First-principles data

When CuSO4 in I-4 is calculated with HSE06 hybrid DFT (remark: doubtful: the cells may be in different spin or electronic states, so their differences needn't come from the stated change), the magnetization M is 0.17 μB per atom.
We ran r2SCAN meta-GGA on Y2Ir6B in Fm-3m (under biaxial strain of -2% in the (001) plane) and found that its DOS within ~0.2 eV of EF is 0.421 states/eV per atom and its mean in-plane normal stress in the tension-positive convention is -9.042 GPa.
When Ba4Sn in I4/m is calculated with PET-OMAD-S (machine-learned potential) (remark: doubtful: it relaxed to a cell whose proportions differ from the given one's by over 8%; without LO-TO splitting), the maximum zone-center phonon frequency (no LO-TO splitting) is 100 cm-1.
We ran r2SCAN+D3(BJ) on TaNb2MoS8 in P-6m2 (uniaxial [1-100] strain of +4.5%) and found that its atomic volume is 19.6 A^3/atom.
When Fe5SnAl4 in P4/mmm is calculated with SevenNet-l3i5 (machine-learned potential), the elastic stiffness coefficient c44 is 88.91 GPa, the Poisson's ratio from the Hill-averaged bulk and shear moduli is 0.298, the longitudinal wave velocity of the polycrystalline aggregate is 6.560 km/s, the speed of sound (shear waves, polycrystal) is 3.516 km/s and the Debye temperature (elastic) is 501.2 K.
We ran PBEsol+DMFT on CrPd2 in Fmmm and found that its maximum dynamically screened moment of a d shell in the paramagnetic state is 3.790 μB and its maximum equal-time d-shell moment is 3.972 μB.
We ran rVV10 on InSbSe4 in P2/c and found that its atomic volume is 27.5 A^3/atom.
When ZrAu2Al in P63/mmc is calculated with HSEsol, the calculated E_gap is 0.00 eV.
We ran PBEsol+DMFT on Cr2Te in Cmcm and found that its maximum dynamically screened moment of a d shell in the paramagnetic state is 0.360 μB, its maximum equal-time d-shell moment is 2.016 μB and its QP mass enhancement is 1.347.
We ran rSCAN on SiGe4C3 in I-42m (under biaxial strain of +3% in the (100) plane) and found that its atomic volume is 14.6 A^3/atom.
When RbIF6 in R-3m is calculated with AM05 (remark: doubtful), the electron band mass is 5.09 m_e.
We ran HSE03 on MgY2S3 in P-3m1 and found that its calculated E_gap is 0.00 eV.
When Co4AlB in I422 (120° spin-spiral state) is calculated with DFT (PBEsol), the magnetization M is 0.00 μB per atom.
We ran rSCAN on MnPd in P4/mmm (uniaxial [001] strain of +0.75%) and found that its DOS within ~0.4 eV of EF is 0.370 states/eV per atom and its largest local magnetic moment (spin contribution) is 4.019 μB. When unstrained MnPd (CuAuI type, P4/mmm) is measured, the ordered moment is 4.4 μB (for Mn, 298 K, neutron diffraction).
When ordered Ge1.5Si1.5N4 in R3 (uniaxial [0001] strain of -3%) is calculated with GLLB-SC, the electron band mass is 0.37 m_e.
We ran TM on Ag4InBi in F-43m and found that its formation energy is 0.01 eV atom⁻¹.